- Hf3Rh in Cmcm: r2SCAN crystallographic density Dx 13.13 g cm⁻³, energy above the convex hull of competing phases 44 meV/atom, cohesive energy 6.57 eV per atom, electronic DOS g(EF) 1.16 per eV per atom
- ScNi4As2 in P4_2/mnm: r2SCAN crystallographic density Dx 7.75 g cm⁻³, energy above the convex hull of competing phases -19 meV/atom, cohesive energy 4.66 eV per atom, electronic DOS g(EF) 0.63 per eV per atom
- Ag2SnTe2S in Cmc2_1: r2SCAN+rVV10 crystallographic density Dx 5.80 g cm⁻³, energy above the convex hull of competing phases 70 meV/atom, cohesive energy 3.12 eV per atom
- SmInS3 in Pmc2_1: r2SCAN crystallographic density Dx 5.14 g cm⁻³, energy above the convex hull of competing phases 19 meV/atom; vs measured: SmInS3 (orthorhombic, Pbam): density 5.04 g/cm³ (X-ray density)
- AgGaSeS in Cc: r2SCAN crystallographic density Dx 5.19 g cm⁻³, energy above the convex hull of competing phases 3 meV/atom, cohesive energy 3.38 eV per atom
- hexagonal NbB2: r2SCAN crystallographic density Dx 6.87 g cm⁻³, energy above the convex hull of competing phases 2 meV/atom, cohesive energy 7.03 eV per atom, electronic DOS g(EF) 0.33 per eV per atom; vs measured: density 6.97 g/cm³ (hexagonal), cohesive energy 480.3 kcal/mol (derived from the formation enthalpy)
- PbAl2Br8 in C2/m: r2SCAN+rVV10 crystallographic density Dx 3.99 g cm⁻³, energy above the convex hull of competing phases 22 meV/atom, cohesive energy 3.23 eV per atom
- Nb3S2 in I4/mmm: vdW-DF-cx crystallographic density Dx 6.85 g cm⁻³, energy above the convex hull of competing phases 81 meV/atom, electronic DOS g(EF) 0.48 per eV per atom
- CaCu2S2 in P-3m1: r2SCAN crystallographic density Dx 4.50 g cm⁻³, energy above the convex hull of competing phases 17 meV/atom, cohesive energy 4.25 eV per atom
- ilmenite CdSnO3: r2SCAN crystallographic density Dx 7.13 g cm⁻³, energy above the convex hull of competing phases 1 meV/atom, cohesive energy 4.21 eV per atom; vs measured: CdSnO3 (perovskite type, Pnma): density 7.615 g/cm³ (X-ray cell volume)
- gupeiite (Fe3Si): r2SCAN crystallographic density Dx 7.34 g cm⁻³, energy above the convex hull of competing phases 15 meV/atom, cohesive energy 4.87 eV per atom; vs measured: density 7.191 g/cm³ (single crystal, 293 K)
- Mo3Ir in Pm-3n: PBEsol crystallographic density Dx 13.23 g cm⁻³, energy above the convex hull of competing phases 71 meV/atom, electronic DOS g(EF) 1.22 per eV per atom
- Ti8C4N3 in C2/m: r2SCAN crystallographic density Dx 5.01 g cm⁻³, energy above the convex hull of competing phases 30 meV/atom, cohesive energy 6.87 eV per atom, electronic DOS g(EF) 0.29 per eV per atom
- brannerite-type ThTi2O6: r2SCAN+rVV10 crystallographic density Dx 6.12 g cm⁻³, energy above the convex hull of competing phases 10 meV/atom, cohesive energy 7.36 eV per atom; vs measured: density 6.08 g/cm³ (β, brannerite, single crystal, from lattice constants, X-ray)
- La2Pt8As in P4/mmm: r2SCAN crystallographic density Dx 15.76 g cm⁻³, energy above the convex hull of competing phases 306 meV/atom, cohesive energy 5.74 eV per atom, electronic DOS g(EF) 0.18 per eV per atom
- LiIO3 in P63: r2SCAN crystallographic density Dx 4.52 g cm⁻³, energy above the convex hull of competing phases -66 meV/atom, cohesive energy 3.27 eV per atom; vs measured: density 4.502 g/cm³ (305 K)
- Th2N2Te in I4/mmm: r2SCAN crystallographic density Dx 9.26 g cm⁻³, energy above the convex hull of competing phases -365 meV/atom, cohesive energy 6.81 eV per atom; vs measured: density 9.44 g/cm³ ((Na0.25Bi0.75)2O2Cl type, X-ray density)
- CuIn4AlSe8 in P-42m: r2SCAN+rVV10 crystallographic density Dx 5.22 g cm⁻³, energy above the convex hull of competing phases 8 meV/atom, cohesive energy 3.55 eV per atom
- MnPtF6 in R-3: r2SCAN crystallographic density Dx 5.69 g cm⁻³, energy above the convex hull of competing phases -10 meV/atom, cohesive energy 3.88 eV per atom; vs measured: density 5.64 g/cm³ (LiSbF6 type, powder)
- CdAlON in Pmc2_1: r2SCAN crystallographic density Dx 5.42 g cm⁻³, energy above the convex hull of competing phases 286 meV/atom, cohesive energy 4.44 eV per atom
- Mg3Rh4Sb in R-3m: r2SCAN crystallographic density Dx 8.32 g cm⁻³, energy above the convex hull of competing phases 14 meV/atom, cohesive energy 4.32 eV per atom, electronic DOS g(EF) 0.22 per eV per atom
- MgIn5S8 in R-3m: r2SCAN crystallographic density Dx 4.38 g cm⁻³, energy above the convex hull of competing phases 33 meV/atom, cohesive energy 3.53 eV per atom, electronic DOS g(EF) 0.19 per eV per atom
- Zn3In2Te6 in R3: r2SCAN crystallographic density Dx 5.58 g cm⁻³, energy above the convex hull of competing phases 18 meV/atom, cohesive energy 2.58 eV per atom
- ScAgSn in Ima2: r2SCAN crystallographic density Dx 7.06 g cm⁻³, energy above the convex hull of competing phases 9 meV/atom, cohesive energy 3.86 eV per atom, electronic DOS g(EF) 0.19 per eV per atom
- Li2SnSe3 in Cc: r2SCAN crystallographic density Dx 3.97 g cm⁻³, energy above the convex hull of competing phases -17 meV/atom, cohesive energy 3.29 eV per atom; vs measured: Li2SnSe3 (monoclinic): density 4.078 g/cm³ (single crystal, calculated from X-ray cell)
- YTaCo4B4 in P4/mmm: r2SCAN crystallographic density Dx 8.62 g cm⁻³, energy above the convex hull of competing phases 40 meV/atom, cohesive energy 6.05 eV per atom, electronic DOS g(EF) 0.51 per eV per atom
- Y6WO12 in R-3: r2SCAN+rVV10 crystallographic density Dx 5.93 g cm⁻³, energy above the convex hull of competing phases -10 meV/atom, cohesive energy 7.28 eV per atom; vs measured: Y6WO12 (Fm-3m): density 6000 kg/m³
- TiV2O6 in Cm: r2SCAN+U crystallographic density Dx 4.15 g cm⁻³, energy above the convex hull of competing phases 87 meV/atom
- Ta3GeC2 in P6_3/mmc: r2SCAN crystallographic density Dx 13.54 g cm⁻³, energy above the convex hull of competing phases 43 meV/atom, cohesive energy 7.72 eV per atom, electronic DOS g(EF) 0.36 per eV per atom
- beta-InSe: rev-vdW-DF2 crystallographic density Dx 5.43 g cm⁻³, energy above the convex hull of competing phases -20 meV/atom; vs measured: density 5.55 g/cm³ (hexagonal)
- SrAg2 in Imma: r2SCAN crystallographic density Dx 6.58 g cm⁻³, energy above the convex hull of competing phases -43 meV/atom, cohesive energy 2.80 eV per atom, electronic DOS g(EF) 0.35 per eV per atom
- Y3VO6 in Ia-3: r2SCAN+U+rVV10 crystallographic density Dx 5.04 g cm⁻³, energy above the convex hull of competing phases 104 meV/atom